[PET-MAD-S 1.6 (machine-learned potential)] Y6Ga6SeS2 (C2/m): bulk modulus = 75 GPa
[PET-OMat-S (machine-learned potential)] orthorhombic Rb₂AuBi (Cmcm): bulk modulus = 14 GPa
[MACE-MPA-0 (machine-learned potential)] Rb3KSn2I12 (P1): bulk modulus = 8 GPa
[GGA-PBEsol] cubic HfNi₅ (F4̄3m): bulk modulus = 214 GPa
[r²SCAN] cubic HfV (Pm3̄m): bulk modulus = 117 GPa
[HSE] tetragonal HfZrPtAu (P4mm): bulk modulus = 153 GPa
[GGA-PBEsol] monoclinic BaSr₂Te₃ (C2/c): bulk modulus = 34 GPa
[HSE] hexagonal SrRh₃Zn₂ (P6/mmm): bulk modulus = 120 GPa
[PET-OMat-S (machine-learned potential)] Pt2CuGa (P4/mmm): bulk modulus = 186 GPa
[GGA-PBEsol] monoclinic Ba₈AuN₂ (C2/m): bulk modulus = 8 GPa
[MACE-MPA-0 (machine-learned potential)] stannite Ag₂ZnSnS₄: bulk modulus = 52 GPa
[PET-OMat-S (machine-learned potential)] Ti3MoIr (Cmcm): bulk modulus = 170 GPa
[MACE-MPA-0 (machine-learned potential)] monoclinic Sc₅SiSe₅ (C2/m): bulk modulus = 61 GPa
[SevenNet-0 (machine-learned potential)] orthorhombic Y₃IrO₇ (Cmcm): bulk modulus = 141 GPa
[r²SCAN] YScO3 (Pmn21) (remark: doubtful): bulk modulus = 158 GPa
[MACE-MPA-0 (machine-learned potential)] hexagonal AlSb (P6₃/mmc): bulk modulus = 51 GPa; vs experiment: AlSb (F-43m): bulk modulus = 59 GPa (polycrystal, 298 K)